{"formula": "Al3GaC3", "sg": "Pm", "xc": "PBEsol+D3(BJ)", "remark": "doubtful: it includes the strain energy of another functional's geometry", "ΔE_mix vs. R3̄m Al₄C₃ and R3̄m Ga₄C₃ [meV per atom]": 4.525}
{"formula": "aluminum gallium carbide (Al₃Ga₅C₆)", "sg": "Pm", "xc": "LAK", "remark": "doubtful: it includes the strain energy of another functional's geometry", "ΔE_mix vs. R3̄m Al₄C₃ and R3̄m Ga₄C₃ [meV per atom]": 13.15}